First-principles data

With PET-OMAD-S+D3(BJ) (machine-learned potential), we obtain for HgMgP₄Pb₂ (#82) a mean atomic volume of 25.4 Å3/atom. Calculations on barium disilicide (BaSi₂) (#191) with HSE06 hybrid DFT yield a near-Fermi-level density of states (DOS, window half-width ≈ 0.2 eV) of 0.518 states/eV per atom and a mean Fermi speed of 6.454 10⁵ m/s. Calculations on CaCdCs₂I₆(101̄0) (#164) (film 7.1 angstroms in thickness) with r²SCAN+D4 yield a conduction band minimum below the vacuum level of 2.60 eV. Calculations on Bi₅Sn₂Sr₄(100) (#10) (film 16.0 angstroms in thickness) with HSE06 hybrid DFT (remark: doubtful) yield a near-Fermi-level density of states (DOS, window half-width ≈ 0.2 eV) of 0.528 states/eV per atom. With r2SCAN meta-GGA, we obtain for Rb substituting for K in K2AuBr4 (P4/mmm) (1 in 8) a substitution energy of -0.05 eV. Calculations on AsCo₁₂P₁₁Ta₆ (#157) with r2SCAN meta-GGA yield a lattice parameter a of 6.237 angstrom and a c of 11.66 angstrom. Calculations on Al₃Co₂W₃ (#189) with SevenNet-0 (machine-learned potential) yield a mean atomic volume of 14.5 Å3/atom. Calculations on a rhenium-on-lithium substitution (Re_Li) in lithium niobite (LiNbO₂) (substituted fraction x = 1/8) with PBEsol+SOC yield a theoretical widest DOS gap near the Fermi level E_F of 0.420 eV and a theoretical HOMO-LUMO energy gap ΔE_HL of 0.420 eV. With r2SCAN meta-GGA, we obtain for the (001) surface of Fe8Co2Si (C2/m) (11.9 Å film) a surface energy γ of 2.93 J m-2. Calculations on a neutral iron vacancy (V_Fe) in Fe₃Ir (#166) (supercell size: 32 atoms, chemical potential limit: Fe-rich) with OFR2 (remark: doubtful: it includes the strain energy of another functional's geometry) yield an energy of formation of 2.05 eV. Calculations on a (100) film of AsFSrZn (~8 Å thick, outermost As replaced by Bi) with DFT (PBEsol) yield a conduction band minimum below the vacuum level of 2.75 eV. With DFT (PBEsol), we obtain for Br₄Cl₂MnTl₂(101) (#139) (film 17.1 angstroms in thickness) an ionization energy of 6.41 eV.